| Crystal | Space group | Method | Remark | Bulk modulus B<sub>0</sub> [GPa] |
|---|---|---|---|---|
| Mn<sub>5</sub>Al | Cmmm, No. 65 | GGA-PBEsol | - | 212 |
| NbVAu<sub>10</sub> | C2/m, No. 12 | GGA-PBEsol | not the ground state | 172 |